First-principles data

Crystal, Space group, System, Theory, Net magnetic moment [μB/atom], lab value
cubic Pt-Ni compound PtNi7, "Fm-3m, #225", -, DFT-r2SCAN, 0.67, -
cubic manganese zinc carbide (Mn3ZnC), "Pm-3m, #221", "(110) biaxial strain, ε = +1.2%", DFT-r2SCAN, 1.98, "unstrained Mn3ZnC (cubic perovskite, Pm-3m): saturation moment per atom = 0.942 μB (ferromagnetic cubic phase, extrapolated from 231 K)"
orthorhombic chromium molybdenum osmium silicide (CrMo2Os6Si3), "Immm, #71", using the CrMo2Fe6Si3 cell parameters, DFT-HSE06, 0.11, -
cubic Sc-Ir-Co compound ScIrCo4, "F-43m, #216", -, r2SCAN+rVV10, 1.23, -